PBEsol predicts that the band of the symmetric Mo-O stretch of O bonded to Ga and Mo (mixed with the Ga-O stretch of O bonded to Ga and Mo; one mode per cell) at the reacting site after the step MoO2Cl2 → MoO2Cl* + Cl* on clean β-Ga2O3(010) surface (cell covering 1.4 square nanometres) (remark: such values missed their lab check in r2SCAN+rVV10; other bonds also changed, which the equation doesn't show; the product may have lower forms) has a harmonic wavenumber of 858 cm^-1.
r2SCAN predicts that a N–N defect pair (N(i)–N(i)) in wurtzite aluminum nitride [P6_3mc, No. 186] (charge -1, C1 symmetry, local vibrational mode: the 2nd highest of 3 found about its light atoms, mainly a stretch of N-N) (remark: the defect has a further local mode, which wasn't calculated) has a harmonic wavenumber of 1119 cm^-1, a harmonic LVM frequency (defect nitrogen pair as ¹⁵N¹⁵N instead of ¹⁴N¹⁴N) of 1100 cm^-1 and a harmonic LVM frequency (¹⁵N instead of ¹⁴N on one atom 1.44 Å away from the defect nitrogen) of 1105 cm^-1.
PBEsol gives the band of the antisymmetric deformation of CH3 bonded to Pt (6 modes per cell) at the reacting site after the step Pt(MeCp)Me3 → C9H15Pt* + H* (Pt(MeCp)Me3 dissociates at a C-H bond of the ring's methyl) on Ir(111), with a quarter layer of O in fcc hollows (2×2) (1.0 nm² cell) (remark: such values missed their lab check in r2SCAN+rVV10; the product may have lower forms) an intensity-weighted mean harmonic frequency of 1389 cm^-1.
r²SCAN+rVV10 gives the band of the O-H stretch of OH bonded to Si (the higher in wavenumber of 2 such; one mode per cell) at the reacting site after the step Zn-O-H* + HfCl4 → Zn-O-HfCl3* + HCl (earlier: ZnMe2 binds at O-H and loses Me as CH4, then H2O replaces the grafted group's Me with OH, releasing CH4) on α-cristobalite SiO2(101) with a single-silanol density of 4.9 nm⁻² (cell covering 1.6 square nanometres) (remark: such values missed their lab check in r2SCAN+rVV10; the product may have lower forms) a harmonic wavenumber of 3828 cm^-1, a ν_anh (Morse estimate) of 3643 cm^-1 and a harmonic wavenumber with deuterium substituted for hydrogen of 2788 cm^-1.
HSE06 at r²SCAN's lattice predicts that Mg on Hf's site next to N on O's site in HfO2 [Pca21] (charge +2, at a 3-fold site of O, C1 symmetry, local vibrational mode: the highest of 2) (remark: its lab check passed, but had no case like this) has a harmonic wavenumber of 1208 cm^-1.
r²SCAN+rVV10 predicts that the band of the bend of CH bonded to two C and Ru (the 5th highest in wavenumber of 6 such; 2 modes per cell) at the reacting site after the step RuCp2 → Ru(C5H5)* + C5H5* on bare (111)-oriented Al (cell covering 1.1 square nanometres) (remark: such values missed their lab check in r2SCAN+rVV10; the product may have lower forms) has an intensity-weighted mean harmonic frequency of 888 cm^-1.
PBEsol at r²SCAN's lattice gives Sn on Ga's site next to interstitial F in wurtzite GaN [P63mc] (charge 0, Cs symmetry, local vibrational mode: the 3rd highest of 6, mostly of atoms other than the defect's F) (remark: may lie within the host's longitudinal optical band) a harmonic wavenumber of 760 cm^-1.
PBEsol gives the band of the antisymmetric N-H stretch of NH2 bonded to Mo and N (one mode per cell) at the reacting site after the step N2H4 → NHNH2* + H* (N2H4 dissociates at a bond to H) on bare (110)-oriented Mo (cell covering 1.1 square nanometres) (remark: such values missed their lab check in r2SCAN+rVV10; the product may have lower forms) a harmonic wavenumber of 3354 cm^-1.
HSE06 at r²SCAN's lattice predicts that Na on Mg's site next to interstitial H in MgO [Fm-3m] (charge 0, Cs symmetry, local vibrational mode: the highest of 3, mainly a stretch of O-H) has a harmonic wavenumber of 3710 cm^-1.
HSE06 at r²SCAN's lattice predicts that a defect pair of a substitutional Mg impurity at the Si site and a substitutional vanadium impurity at the Si site in 4H-silicon carbide (4H polytype, charge +1, Cs symmetry, local vibrational mode: the 3rd highest of 4, mostly of atoms other than the defect's Mg, in a phonon gap) (remark: its lab check passed, but had no case like this) has a harmonic wavenumber of 653 cm^-1.
rev-vdW-DF2 gives the band of the Zn-O stretch of O bonded to two Ga and two Zn (mixed with the Zn-C stretch of CH2 bonded to C and Zn; one mode per cell) at the reacting site before the step O-H* + O-ZnEt* → (O)2Zn* + C2H6 (earlier: ZnEt2 binds at O-H and loses Et as C2H6) on amorphous InGaZnO4 with 6.9 OH per nm² (1.2 nm² cell) (remark: such values missed their lab check in r2SCAN+rVV10; one small patch, and a learned potential made the glass) a harmonic wavenumber of 555 cm^-1.
rev-vdW-DF2 predicts that the band of the C-H stretch of CH2 bonded to C and two Rh (the lower in wavenumber of 2 such; one mode per cell) at the reacting site before the step Et* + H* → C2H6 (earlier: C2H6 dissociates at a bond to H) on bare Rh(111) (1.0 nm² cell) (remark: such values missed their lab check in r2SCAN+rVV10) has a harmonic wavenumber of 2281 cm^-1.
PBEsol at r²SCAN's lattice gives In on Sn's site next to N on O's site in rutile SnO2 [P42/mnm] (charge +4, C1 symmetry, local vibrational mode: the highest of 4, mainly a stretch of O-N) (remark: its lab check passed, but had no case like this) a harmonic wavenumber of 1250 cm^-1.
PBEsol at r²SCAN's lattice gives a Cu–O defect pair (Cu(Ga)–O(As)) in zinc-blende gallium arsenide [F-43m, No. 216] (charge -1, C3v symmetry, local vibrational mode: the only one, 2-fold degenerate) a harmonic frequency calculated in the 64-atom host supercell with one k-point of 394 cm^-1.
PBEsol predicts that the band of the rock of CH3 bonded to N (the 2nd highest in wavenumber of 4 such; one mode per cell) at the reacting site after the step SiMe3(NMe2) → SiMe3* + NMe2* on bare Au(111) (1.2 nm² cell) (remark: such values missed their lab check in r2SCAN+rVV10; the real surface's full reconstruction is left out; the product may have lower forms) has a harmonic wavenumber of 1073 cm^-1.
PBEsol gives the band of the Al-O stretch of OH bonded to two Al (2 modes per cell) at the reacting site after the step O-H* + Si(nPr)Cl3 → O-Si(nPr)Cl2* + HCl on (0001)-oriented α-Al2O3 with a hydroxylated surface (15.3 bridging OH sites/nm²) (cell covering 1.4 square nanometres) (remark: such values missed their lab check in r2SCAN+rVV10; the product may have lower forms; less sure, as it couples to atoms that were held) an intensity-weighted mean harmonic frequency of 669 cm^-1.